First-principles data

We ran DFT (LDA) on a bilayer of MoSiGeN4 (N-Si-N-Mo-N-Ge-N from the bottom) on MoSi2N4 in AbBcBbA BcCaCcB stacking (stacking order: bottom → top, anions: uppercase, in-plane lattices: strained to match) (remark: not checked against measurements) and found that its vertical distance between the nearest atomic planes of adjacent layers is 2.993 Å, its potential step (top vacuum minus bottom vacuum) is -418.1 mV, its ω<sub>shear</sub> (rigid layers) is 16.5 cm^-1 and its rigid-layer LBM frequency is 26.8 cm^-1.
We ran rev-vdW-DF2 on a bilayer of BiTeI (I-Bi-Te from the bottom) on BiTeI (Te-Bi-I from the bottom) in AbC AcB stacking (sites lettered from the bottom, anions in capitals) (remark: not checked against measurements; sensitive to the choice of valence shells) and found that its vertical distance between the nearest atomic planes of adjacent layers is 3.289 Å.
When an AbA-BcB-stacked parallel H-WTe<sub>2</sub> bilayer (stacking notation starts at the bottom, capitals mark anions) is calculated with r2SCAN+rVV10, the vertical distance between the nearest atomic planes of adjacent layers is 3.593 Å, the ω<sub>shear</sub> (rigid layers) is 12.7 cm^-1 and the rigid-layer LBM frequency is 20.9 cm^-1.
When an AP-stacked CdI<sub>2</sub>-type ZnBr<sub>2</sub>-on-PtSe<sub>2</sub> bilayer in the AbC AcB registry (stacking order: bottom → top, anions: uppercase, in-plane lattices: strained to match) is calculated with DFT (LDA) (remark: not checked against measurements), the vertical distance between the nearest atomic planes of adjacent layers is 3.031 Å, the potential step (top vacuum minus bottom vacuum) is 298.6 mV, the ω<sub>shear</sub> (rigid layers) is 14.5 cm^-1 and the rigid-layer LBM frequency is 25.6 cm^-1.
We ran rev-vdW-DF2 on a parallel bilayer of CdI<sub>2</sub>-type CaBr<sub>2</sub> in AbC AbC stacking (stacking notation starts at the bottom, capitals mark anions) (remark: not checked against measurements; sensitive to the choice of valence shells) and found that its vertical distance between the nearest atomic planes of adjacent layers is 3.147 Å.
We ran rev-vdW-DF2 on a bilayer of H-WSTe (S-W-Te from the bottom) on H-WSTe (Te-W-S from the bottom) in AbA BaB stacking (sites lettered from the bottom, anions in capitals) (remark: not checked against measurements; sensitive to the choice of valence shells) and found that its vertical distance between the nearest atomic planes of adjacent layers is 3.028 Å.
We ran rev-vdW-DF2 on a bilayer of boron phosphide on WSSe (Se-W-S from the bottom) in AbA Bc stacking (sites lettered from the bottom, anions in capitals, strained to a common lattice) (remark: not checked against measurements; sensitive to the choice of valence shells) and found that its vertical distance between the nearest atomic planes of adjacent layers is 3.279 Å.
We ran DFT (LDA) on HfSSe stacked AbC AcB on a ZrS<sub>2</sub> layer, its S side down and Se side up (S-Hf-Se) (stacking order: bottom → top, anions: uppercase, in-plane lattices: strained to match) (remark: not checked against measurements) and found that its vertical distance between the nearest atomic planes of adjacent layers is 2.872 Å, its potential step (top vacuum minus bottom vacuum) is 46.3 mV, its ω<sub>shear</sub> (rigid layers) is 14.3 cm^-1 and its rigid-layer LBM frequency is 36.0 cm^-1.